(0001) surface of β-Si3N4 bearing 6.0 OH and 6.0 NH per square nanometer, band of the O-H stretch of hydrogen-bonded OH bonded to Si (2 modes per cell) at the reacting site before the step O-H* + SiMe3(NMe2) → O-SiMe3* + HNMe2, simulation cell of 1.5 nm²
functional: r2SCAN+rVV10
remark: not checked against measurements
infrared intensity I_⊥ (per cell, field perpendicular to the surface plane): 8.7 km/mol

the aqueous cleavage of the Si-N bond of SiF2-NH in the ring SiF2NH(SiH2NH) (a cluster model of silicon nitride) by F⁻, 3 further explicit waters, etchant at 1 mol/L, associative path
functional: DLPNO-CCSD(T)/CBS//B3LYP-D4 plus ωB97M-V/SMD solvation
remark: this method missed its lab check; the change with temperature is unreliable; ωB97M-V's Si-N barriers are far below those from measured etch rates
log10 of the pseudo-first-order Eyring rate constant per bond in s⁻¹ at 80 °C and 1 mol/L etchant: 6.4

θ-TaN [No. 187], diffusion of the W_Ta-V_Ta complex, path: the lowest for long-range travel along one line
functional: RPBE
remark: a rival form or path lies close; not checked against measurements
migration volume ΔV_m = ∂E_m/∂P: 3.6 Å^3
∂E_m/∂ε_biax in the (001) plane, tensile strain positive: -98 meV/%
smallest signed change in migration barrier per unit tensile strain over all orientations, uniaxial stress along [100]: -90 meV/%
upper limit over orientations of the slope of hopping barrier versus tensile strain, uniaxial loading along [100]: 66 meV/%

the transition state of the gas-phase reaction MoH2Cp2 + Si(OH)(NH2)3 → MoH2(OSi(NH2)3)Cp + CpH, singlet path; second reactant: a molecular model of a silanol on nitride; surface modeled: silicon nitride
functional: ωB97X-D3(BJ)
remark: another of the model's groups binds in the highest saddle, which may lie too low
length of the extra molybdenum-nitrogen bond connecting the two reaction partners: 2.31 Å
Mo-N Mayer bond order (extra bond between the reactants): 0.40
sum of Hirshfeld atomic charges Σq over the fragment from reactant 1: -0.08 e

cluster of 5 Bi atoms on Mo(110) precovered with 0.5 ML of O at threefold sites in a (2×1) pattern, lowest-lying isomer found, unreacted with the support
functional: RPBE
remark: the same calculation in r2SCAN+rVV10 missed its lab check; a larger cell may hold a lower, longer shape; rests on an intact structure that is metastable against reacting with the surface; a cluster changed between flat and heaped in this method; the flat form isn't level
E_b = [n E_adatom/slab − E_cluster/slab − (n − 1) E_slab]/n: -0.11 eV
ΔE for detaching one adatom to infinite separation on the surface: -0.02 eV
binding energy per atom relative to free atoms (positive = bound): 2.13 eV
fragmentation energy, N → 3 + 2 atoms, both fragments adsorbed: -0.39 eV

bilayer of a-Al2O3 on top of a-InGaZn4O7, N on O's site with added H (charge +3; spin moment 1 μB; 5.8 Å into the amorphous InGaZn4O7 from the interface; nearest its centre are H at 1.7 Å, N at 1.7 Å and In at 1.7 Å) in a stack
functional: PBEsol on HSE06 geometries
remark: atoms' shifts narrowly missed their lab check; one small model of the interface; includes a wider rearrangement of the stack; atoms move off their sites
defect-induced initial-state In 3d core-level shift for one atom 1.7 Å from the defect center: 0.22 eV
defect-induced initial-state O 1s core-level shift for one atom 1.7 Å from the defect center: 1.21 eV
defect-induced initial-state Zn 2p core-level shift for one atom 2.4 Å from the defect center: 1.08 eV
defect-induced initial-state O 1s core-level shift for one atom 2.4 Å from the defect center: 0.13 eV
defect-induced initial-state O 1s core-level shift for one atom 2.5 Å from the defect center: 0.48 eV
defect-induced initial-state O 1s core-level shift for one atom 2.7 Å from the defect center: 2.68 eV

HfO2:Ce (Pca2₁, Ce on 12.5% of cation sites), (111) thin film, in-plane biaxial strain +2%, one Hf28Ce4O64 quasirandom supercell, homogeneous ferroelectric switching along the Pbcm path in which O²⁻ penetrates the cation planes
functional: r2SCAN+rVV10
remark: this method missed its lab check; real films switch at far lower fields
E_c (intrinsic, max. path slope, forward): 16.6 MV/cm
intrinsic coercive field for backward switching, from the steepest slope of the energy path: 16.7 MV/cm

fifth transition state in the aqueous cleavage of the Si-N bond of Si(NH2)2F-NHSiH3 (a cluster model of silicon nitride) by HF2⁻, 6 further explicit waters, etchant at 1 mol/L, associative path; at this point: Si-N breaks
functional: ωB97M-V/SMD//B3LYP-D4
Wiberg bond index (WBI) for the Si-N bond to the departing group: 0.12
IAO charge on the central Si atom: 1.89 e
leaving-nitrogen IAO charge: -1.00 e

pristine RuAl (110) facet, C atom (bonded to 3 H and N; C-N 1.44 Å; one of 2 alike) of intact adsorbed Ti(NMe2)4, surface coverage 1.00 nm⁻²
functional: RPBE ΔSCF on r2SCAN+rVV10 geometries
remark: not checked against measurements
core-level C 1s binding-energy shift (relative to C bonded to 3 H and N in gaseous Ti(NMe2)4, a mean over 8 such atoms, after adding the adsorbate-free surface's work function): -0.76 eV

bare C54-TiSi2(001), C atom (bonded to 3 H and N; one of 8 alike) of intact adsorbed Ta(NMe2)5, coverage 0.64 per nm²
functional: r2SCAN on r2SCAN+rVV10 geometries
remark: the thin slab distorts; the surface is metastable, as it has a lower form; at best metastable, as a reacted form is lower; the hole is probably overscreened in this small cell
Bader charge of C with the core hole (hole charge included): -0.77 e
adsorbate's uptake of Bader electrons in response to core ionisation (overstates the charge transfer): 0.39

Nb3Al [No. 223], rearranged defect that started as C on the Nb site
functional: RPBE + defect scattering theory
remark: not checked against measurements; the lattice has imaginary phonons in one or more functionals; may not be converged with the cell's size; a host atom left its site as it relaxed; may depend on the cell's size
specific residual resistivity (dilute limit): 62.3 μΩ cm per at.%

diamond cubic Si [No. 227], pair made of an Au substitutional and an interstitial vanadium atom, charge +1, spin 1/2, about C2v symmetry, nucleus: Si with 3 Si at 2.33 to 2.36 Å and 1 Au at 2.40 Å, 4.65 Å from the atom with the most spin, mean of 2 alike
functional: r2SCAN on HSE06 geometries
remark: the ground state is unsure; may be spin-contaminated; rough, as it's sensitive to the k-mesh; the isotropic part lacks core polarization
Fermi-contact hyperfine coupling a for silicon-29: 80.9 MHz
anisotropic ²⁹Si hyperfine constant b (A∥ = a + 2b): 20.3 MHz

anatase (TiO2), Zn atom occupying a Ti lattice site, charge -1, spin 1/2, about C2v symmetry, nucleus: Ti with 6 O at 1.84 to 2.07 Å, 2.07 Å from the atom with the most spin, mean of 2 alike
functional: PBEsol on HSE06 geometries
remark: this charge is never the stable one
⁴⁷Ti Fermi contact term a_iso: 2.74 MHz
dipolar hyperfine constant T for ⁴⁷Ti (A∥ = a_iso + 2T): -0.14 MHz
nuclear quadrupole coupling constant C_Q of ⁴⁷Ti: 15.7 MHz
spin density integrated over the atom's Voronoi cell: -0.022 electrons

4-layer WSe2 with AbA BaB AbA BaB stacking, stacking notation starts at the bottom, capitals mark anions
functional: rev-vdW-DF2
remark: not checked against measurements; sensitive to the choice of valence shells
interlayer binding energy per interface: 23.08 meV/Å^2

diamond-cubic Ge [Fd-3m], vacancy of Ge next to interstitial Li, net spin 2 μB at charge -1 and 1 μB at charge -2
functional: DFT-HSE06
remark: the spin is unsure; less sure for a partly filled level; depends on the cell's size; such barriers missed their lab check, and real ones can be far lower
electron capture barrier from Marcus theory (initial charge state -1): 1.19 eV
Marcus-theory energy barrier to hole capture, initial charge -2: 0.28 eV

w-ZnO with 4.17% Al and 2.08% compensating vacancies on the cation sublattice, σ = 0, monodomain, single SQS configuration, Zn45Al2O48
functional: r2SCAN+rVV10
remark: not checked against measurements
piezoelectric stress constant e33: 1.36 C/m2
piezoelectric stress constant e31: -0.62 C/m2
piezoelectric stress constant e15: -0.52 C/m2
e31,f piezoelectric coefficient of a substrate-clamped film: -1.33 C/m2

SiO2(101) (α-cristobalite, single SiOH: 4.9 nm⁻²), C atom (in C5H5MgO3; bonded to H, O and 2 C; one of 2 alike) of the adsorbed product of the step O-Mg(C5H5)* + O3 → O-Mg(C5H5O3)* (earlier: MgCp2 binds at O-H and loses Cp as CpH), surface coverage 0.61 nm⁻²
functional: r2SCAN ΔSCF on r2SCAN+rVV10 geometries
remark: its lab check passed, but had no case like this; the product may have lower forms
E_B(C 1s) (adsorbate-free surface E_vac = 0, calibrated to one experimental line): 291.34 eV

glassy GeS2, one Xe atom, one amorphous cell, at the diffusion path's bottleneck, nearest atom 2.39 Å from its center in the gas-free matrix, minimum penetrant–matrix distance Xe–S 3.21 Å
functional: rev-vdW-DF2 on r2SCAN+rVV10 geometries
remark: not checked against measurements; a learned potential made the glass; the top is approximate, as no saddle converged
permeation energy barrier ΔE_perm (top of the easiest pathway through the glass, with the free gas as zero): 0.86 eV
diffusion barrier (highest point on the lowest-barrier path through the glass, relative to the lowest-energy site): 1.30 eV

intermediate in the homogeneous gas-phase conversion of PtF6 and HBr into PtBrF5 and HF via protolysis, triplet, whose only reacting bonds are the old Pt-F and the new H-F
functional: ωB97X-D3(BJ)
entropy relative to the separated reactants at 298 K and 1 bar: -99.9 J/(mol K)
F–Br bond length for the shorter additional bond between the two reactants: 2.29 Å
bond order (Mayer) of the shorter extra fluorine–bromine bond joining the two reactants: 0.36
fluorine–bromine interatomic distance (longer additional reactant–reactant bond): 2.31 Å
F–Br Mayer bond order (longer extra bond linking the reactants): 0.34
sum of Hirshfeld atomic charges Σq over the fragment from reactant 1: -0.56 e

(110) facet of CuCl, ligand transfer Cl* + Al(CH3)3 → CH3* + AlCl(CH3)2, which hands CH3 to a top Cu atom (originally bonded to 3 Cl), cell area 1.60 nm²
functional: RPBE//r2SCAN+rVV10
remark: r2SCAN+rVV10 missed its lab check on barriers; a more strongly bound state lies off this path; no saddle was found; the product has a lower form; the whole slab distorted, so it may not be the real surface
overall activation energy with desorption included, taken as the largest climb from any state to a later one: 0.28 eV

gas-phase formation of SiH(CH3)2(SCH3) and CH4 from SiH(CH3)3 and CH3SH by protonolysis
functional: PBE0-D3(BJ)//ωB97X-D3(BJ)
remark: the same calculation in ωB97M-V missed its lab check on activation energies
enthalpy of the singlet transition state relative to the separated reactants at 298 K: 195.4 kJ/mol

pre-reaction complex of the gas-phase protolysis W(OH)3F3 + H2O → W(OH)4F2 + HF, total electron spin 0
functional: ωB97M-V//ωB97X-D3(BJ)
remark: not checked against measurements
298 K enthalpy referenced to the isolated reactants: -38.5 kJ/mol

freestanding (110)-oriented tetragonal ZrO2 (P42/nmc) thin film with a thickness of 6 cation layers, orientation given for a 3.6 × 3.6 × 5.2 Å bulk cell, each surface carrying 1 adsorbed NH3 per 26 Å²
functional: r2SCAN+rVV10
remark: not checked against measurements; it may have no barrier to the lower form; only metastable
energy relative to the most stable structure found for this film: 170 meV per cation

Pt2Al3 [P-3m1], free-standing 1.48 nm thick (01-12) film, 21 atomic layers, 300 K, current along [01-1-1]
functional: DFT-r2SCAN
remark: not checked against measurements
ballistic conductance per unit width at E − E_F = -0.2 eV: 6.00 G₀/nm
ballistic conductance per unit width at E − E_F = -0.1 eV: 5.81 G₀/nm
ballistic conductance per unit width at E − E_F = +0.1 eV: 4.63 G₀/nm
ballistic conductance per unit width at E − E_F = +0.2 eV: 4.42 G₀/nm